Computed values

Task: estimate the PET-MAD-S 1.6 (machine-learned potential) result for a neutral Sb-on-Pt antisite in SrPtSb in P-6m2 (under +0.75% of biaxial strain in the (0001) plane (on the ordered crystal's own axes), 24-atom cell, from the pure elements).
Answer: E$_{f}$ 1.41 eV